orthorhombic Pb2SrBaSb2O (#44) by HSE06 => highest zone-centre vibration of the computed cell 287.9 cm⁻¹
Ca2VO3 (Immm), -1.6% uniaxial strain along [010] by HSE06 => highest zone-centre vibration of the computed cell 524.0 cm⁻¹, largest spin moment on one atom 2.409 μB, energy relative to the unstrained cell 2.674 meV/atom, uniaxial stress, positive in tension -4.468 GPa
tetragonal Bi2Ca2Sr3O2 (#115) by HSE06 => highest zone-centre vibration of the computed cell 406.4 cm⁻¹
1T-titanium disulphide (#164) by HSE06+D3(BJ) => highest zone-centre vibration of the computed cell 415.1 cm⁻¹
monoclinic Sn3Si2Ge (#8) by LDA => highest zone-centre vibration of the computed cell 387.9 cm⁻¹
cinnabar-type mercury(II) selenide (#152), in the CdSe lattice by PBEsol => highest zone-centre vibration of the computed cell 208.4 cm⁻¹
Ba2Sr2Ti2Se5S3 (P1) by HSE06 => highest zone-centre vibration of the computed cell 463.3 cm⁻¹, energy of mixing from BaSrTiS4 and BaSrTiSe4 in the P21/m structure -0.405 meV/atom
monoclinic ordered Zn0.5Cd0.5At2 (#10) by HSE06+D3 => highest zone-centre vibration of the computed cell 135.6 cm⁻¹, energy of mixing from CdAt2 and ZnAt2 in the P-3m1 structure 7.241 meV/atom
Cs2Rb2AuI2Cl (P2/m) by r2SCAN => highest zone-centre vibration of the computed cell 116.3 cm⁻¹, energy of mixing from Rb4AuI2Cl and Cs4AuI2Cl in the P2/m structure 11.05 meV/atom
orthorhombic lithium metagermanate (#19) by HSE06 => highest zone-centre vibration of the computed cell 874.0 cm⁻¹
MgCd2ZnS4 (Pm) by HSE06 => highest zone-centre vibration of the computed cell 348.6 cm⁻¹
Sr2TlGa3P4 (Cm) by PBEsol (remark: doubtful: it relaxed to a cell whose proportions differ from the given one's by over 8%) => highest zone-centre vibration of the computed cell 322.6 cm⁻¹, energy of mixing from SrGa2P2 and SrTl2P2 in the R-3m structure 12.74 meV/atom
Pt3Si (I4/mcm) by PET-OMAD-S (machine-learned potential) => highest zone-centre vibration of the computed cell 398.9 cm⁻¹
orthorhombic ordered CdSe0.75S0.25 (#38) by PBEsol => highest zone-centre vibration of the computed cell 267.8 cm⁻¹, energy of mixing from CdS and CdSe in the P42/mnm structure 4.398 meV/atom
cubic GaPt (#221) by PET-OMat-S (machine-learned potential) => highest zone-centre vibration of the computed cell 168.4 cm⁻¹
InSb2GaAlAs5 (Cm) by PBEsol => highest zone-centre vibration of the computed cell 333.6 cm⁻¹
tetragonal strontium metaplumbate (#140) by MACE-MPA-0 (machine-learned potential) => highest zone-centre vibration of the computed cell 639.8 cm⁻¹
RbScZnBrCl5 (P1) by r2SCAN => highest zone-centre vibration of the computed cell 318.0 cm⁻¹, energy of mixing from RbScZnBr6 and RbScZnCl6 in the P312 structure -0.672 meV/atom
alpha-elemental chromium by LDA => highest zone-centre vibration of the computed cell 306.1 cm⁻¹, Poisson's ratio (Hill average) 0.301, longitudinal speed of sound in a polycrystal 7.812 km/s, transverse speed of sound in a polycrystal 4.168 km/s, elastic Debye temperature 626.0 K; vs observed: Poisson's ratio 0.21 (bcc), longitudinal speed of sound 6.65 km/s (isotropic), transverse speed of sound 3980 m/s (A2 (bcc), 323 K), Debye temperature 630 K (low-temperature value)
monoclinic ordered Ga0.25Al0.75As0.5P0.25Sb0.25 (#8) by HSE06 => highest zone-centre vibration of the computed cell 393.6 cm⁻¹, energy of mixing from GaAl3P3Sb and GaAl3As3Sb in the R3m structure 2.852 meV/atom
tetragonal Pt2PdV (#123) by SevenNet-0 (machine-learned potential) => highest zone-centre vibration of the computed cell 186.7 cm⁻¹, energy of mixing from VPt3 and VPd3 in the Pm-3m structure -15.13 meV/atom
orthorhombic NbRb2SeBr3Cl2 (#42) by r2SCAN+D3(BJ)-ATM => highest zone-centre vibration of the computed cell 344.3 cm⁻¹, energy of mixing from Rb2NbSeCl5 and Rb2NbSeBr5 in the I4mm structure -1.750 meV/atom
orthorhombic Al2K2Po3Te (#42) by HSE06 => highest zone-centre vibration of the computed cell 324.2 cm⁻¹
tetragonal In2Ta (#123) by MACE-MPA-0 (machine-learned potential) => highest zone-centre vibration of the computed cell 181.8 cm⁻¹
monoclinic ordered BSi0.5Ge1.5P (#5) by LDA => highest zone-centre vibration of the computed cell 736.7 cm⁻¹, energy of mixing from BSi2P and BGe2P in the I-42d structure 1.120 meV/atom
orthorhombic MgCaSe2 (#63) by PBEsol => highest zone-centre vibration of the computed cell 307.6 cm⁻¹
tetragonal zinc tin antimonide (#122) by N12 => highest zone-centre vibration of the computed cell 194.4 cm⁻¹
MnTiF6 (P-1) by r2SCAN => highest zone-centre vibration of the computed cell 612.6 cm⁻¹, largest spin moment on one atom 4.392 μB
Rb2V2Br5Cl (Amm2) by MACE-MPA-0 (machine-learned potential) (remark: not the ground state) => highest zone-centre vibration of the computed cell 252.0 cm⁻¹, energy of mixing from RbVBr3 and RbVCl3 in the P63/mmc structure 1.372 meV/atom
CaZn (Pm-3m) by PET-OMat-S (machine-learned potential) => highest zone-centre vibration of the computed cell 163.1 cm⁻¹
monoclinic MgCaC2N4 (#10) by r2SCAN => highest zone-centre vibration of the computed cell 2138 cm⁻¹, energy of mixing from MgCN2 and CaCN2 in the R-3m structure 29.92 meV/atom
monoclinic Zn4HgCdSe2Te4 (#3) by r2SCAN => highest zone-centre vibration of the computed cell 200.7 cm⁻¹